- orthorhombic PtZn in Pmmn, at the lattice parameters of PtAg: PET-OMAD-S (machine-learned potential) bulk elastic modulus 112 GPa
- trigonal Ru6Al4CuNi in P3m1: r2SCAN theoretical bandgap 0.0 eV
- trigonal Ga2B2As3Sb in P3m1: r2SCAN DOS within ~0.2 eV of EF 0.156 states/eV per atom
- Zr2Co2Ag in Immm: r2SCAN ΔEf -0.1 eV atom⁻¹
- orthorhombic Hf4Co2NiPt in Pmm2: r2SCAN density ρ 13.74 g/cm³, average nearest-neighbor distance 2.616 Å, unit cell dimension a 3.252 Å, b 4.134 Å, unit cell dimension c 19.52 Å, average distance from the Pt site to its 9 nearest neighbors 2.742 Å
- rhombohedral LiAuH2 in R-3m: rVV10 electron effective mass 0.09 mₑ
- TiTa3Co8 in P3m1: PBEsol net spin moment 0.2 μB/atom
- NbVMo4 in P21/m, -1.2% biaxial strain in the (001) plane: r2SCAN d_max from Nb to its first coordination shell 3.192 Å, εzz (z normal to the (001) plane) 1.304 %
- triclinic C14H10N4O4 in P-1: r2SCAN+rVV10 electron effective mass 3.94 mₑ
- tetragonal In4Ga2Sb3As3 in P-4m2: PBEsol elastic modulus C44 32.22 GPa, Poisson's ratio (Voigt–Reuss–Hill average) 0.290, empirically estimated Vickers hardness 3.782 GPa, longitudinal sound speed in the polycrystalline material 3.887 km s⁻¹, transverse sound velocity vt of the polycrystalline aggregate 2.115 km s⁻¹, θD from the mean sound velocity 227.7 K
- rhombohedral Ca2TaSnO6 in R3: MACE-MPA-0 (machine-learned potential) (remark: without LO-TO splitting) highest Γ-point phonon frequency 700 cm⁻¹
- rhombohedral CdCl2 in R-3m: rev-vdW-DF2 bulk elastic modulus 23 GPa
- tetragonal LaNi2GeSb in P4/nmm: PBEsol+SOC theoretical bandgap 0.0 eV
- tetragonal MnZn2 in P4/mmm: PBEsol (remark: not the ground state) DOS within ~0.2 eV of EF 0.773 states/eV per atom, average electron speed at the Fermi level 3.753 10⁵ m/s, spin polarisation near the Fermi level -54.57 %, Hill-averaged shear modulus GH 39.67 GPa, polycrystalline Young's modulus (Hill) 102.3 GPa, elastic modulus C11 149.5 GPa
- orthorhombic ordered YGa2Al0.5In0.5N4 in Amm2: HSE06 theoretical direct gap Eg,dir 2.697 eV, median photon energy of the optical transitions 7.393 eV
- CuCo5 in Cmmm: MEAM (force field) V/N 11 A^3/atom